cubic K2Pb2O3 (I213, cubic) was studied in r2SCAN, where its density equals 5.95 g/cm³, its energy above competing phases equals -55 meV/atom and its cohesive energy equals 3.69 eV/atom. In the lab, K2Pb2O3 (I213) shows a density of 5.98 g/cm³ (cubic).
Within r2SCAN, NdMgSnSb (P4/nmm) is found to have a density of 6.32 g/cm³, an energy above competing phases of 75 meV/atom and a states at Fermi level of 0.23 per eV per atom.
tetragonal RhSn2 (I4/mcm, tetragonal) was studied in r2SCAN, where its density equals 9.56 g/cm³, its energy above competing phases equals 51 meV/atom, its cohesive energy equals 4.34 eV/atom and its states at Fermi level equals 0.39 per eV per atom. Measurements on RhSn2 (CoGe2 type) find a density of 9.39 g/cm³ (low-temperature form).
Within PBE, stumpflite (PtSb) is found to have a density of 12.25 g/cm³, an energy above competing phases of -11 meV/atom, a cohesive energy of 4.52 eV/atom and a states at Fermi level of 0.49 per eV per atom.
Within r2SCAN, triclinic K2Zn2BeO4 (P-1, triclinic) is found to have a density of 4.05 g/cm³ and a cohesive energy of 4.06 eV/atom.
calcite-type zinc carbonate was studied in r2SCAN+rVV10, where its density equals 4.51 g/cm³, its energy above competing phases equals -127 meV/atom and its cohesive energy equals 5.21 eV/atom. Measurements on it find a density of 4.45 g/cm³ (smithsonite).
Within r2SCAN+rVV10, C15 NaPt2 is found to have a density of 13.14 g/cm³, an energy above competing phases of -178 meV/atom, a cohesive energy of 4.84 eV/atom and a states at Fermi level of 0.34 per eV per atom.
monoclinic CsTl2F3 (P21/m, monoclinic) was studied in r2SCAN+rVV10, where its density equals 7.02 g/cm³, its energy above competing phases equals 27 meV/atom and its cohesive energy equals 3.56 eV/atom.
Ba2Pd2Al (Fdd2) was studied in r2SCAN, where its density equals 6.25 g/cm³, its energy above competing phases equals 33 meV/atom, its cohesive energy equals 3.78 eV/atom and its states at Fermi level equals 0.64 per eV per atom.
orthorhombic ScOsSi (Pnma, orthorhombic) was studied in r2SCAN, where its density equals 9.08 g/cm³, its energy above competing phases equals 55 meV/atom, its cohesive energy equals 6.40 eV/atom and its states at Fermi level equals 0.86 per eV per atom.
Ru2Pd3 (R-3m) was studied in r2SCAN, where its density equals 12.11 g/cm³, its energy above competing phases equals 196 meV/atom, its cohesive energy equals 4.78 eV/atom and its states at Fermi level equals 1.28 per eV per atom.
monoclinic Na3ErCl6 (C2/m, monoclinic) was studied in r2SCAN, where its density equals 2.83 g/cm³ and its energy above competing phases equals -1 meV/atom.
Within r2SCAN, alpha-yttrium fluorosulfide is found to have a density of 4.78 g/cm³, an energy above competing phases of -17 meV/atom and a cohesive energy of 6.00 eV/atom. As measured, it has a density of 4.79 g/cm³ (tetragonal PbFCl type, X-ray density).
Within r2SCAN, zirconium tin carbide MAX phase (P63/mmc, hexagonal) is found to have a density of 7.19 g/cm³, an energy above competing phases of -17 meV/atom, a cohesive energy of 6.44 eV/atom and a states at Fermi level of 0.39 per eV per atom. In experiments on Zr2SnC (P63/mmc), the density is 7.16 g/cm³ (211 MAX phase, theoretical density from lattice parameters).
orthorhombic CaBi2 (Cmcm, orthorhombic) was studied in PBE, where its density equals 8.06 g/cm³, its energy above competing phases equals -23 meV/atom, its cohesive energy equals 2.87 eV/atom and its states at Fermi level equals 0.34 per eV per atom.
LaAl6 (Cmmm) was studied in PBEsol, where its density equals 3.64 g/cm³ and its states at Fermi level equals 0.53 per eV per atom.
Within optB86b-vdW, TlBiO2Cl2 (Pmma) (no spin) is found to have a density of 8.04 g/cm³.
cubic SrNi4In (F-43m, cubic) was studied in PBE, where its density equals 7.77 g/cm³, its energy above competing phases equals 81 meV/atom, its cohesive energy equals 3.89 eV/atom and its states at Fermi level equals 0.79 per eV per atom.
cubic KLiSiF6 (F-43m, cubic) was studied in r2SCAN, where its density equals 2.84 g/cm³, its energy above competing phases equals 36 meV/atom and its cohesive energy equals 4.74 eV/atom.
monoclinic CsScO2 (P21/c, monoclinic) was studied in r2SCAN, where its density equals 4.02 g/cm³, its energy above competing phases equals 71 meV/atom and its cohesive energy equals 5.44 eV/atom.
cubic La3Bi (Pm-3m, cubic) was studied in PBE, where its density equals 7.93 g/cm³, its cohesive energy equals 4.33 eV/atom and its states at Fermi level equals 1.34 per eV per atom.
Within PBE, cubic CaPb3 (Pm-3m, cubic) is found to have a density of 8.99 g/cm³, an energy above competing phases of -64 meV/atom, a cohesive energy of 3.02 eV/atom and a states at Fermi level of 0.30 per eV per atom.
Within r2SCAN, trigonal ordered Ge0.75Si0.25O2 (P3221, trigonal) is found to have a density of 3.89 g/cm³, an energy above competing phases of 51 meV/atom and a cohesive energy of 5.32 eV/atom.
Within r2SCAN+rVV10, orthorhombic Ba2ZnAs2 (Ibam, orthorhombic) is found to have a density of 5.39 g/cm³, an energy above competing phases of -57 meV/atom and a cohesive energy of 3.62 eV/atom.